{"compound": "tristrontium dibismuthide", "space_group": "#148", "system": "at T = 300 K", "method": "r2SCAN+rVV10", "remark": "metallic, and in good metals electrons carry most of the heat; the lattice part leaves out scattering by electrons, so may be too high", "intragrain lattice thermal conductivity along a for a grain size of 100 nm [W/mK]": 0.72, "intragranular κ_lat along the b axis (grain size 100 nm) [W/mK]": 0.72, "lattice thermal conductivity κL of an individual 100 nm crystallite along the c axis [W/mK]": 0.68}